First-principles data

GeSiN₂O (space group Cm, no. 8) | DFT-HSE06 | calculated band gap: 5.17 eV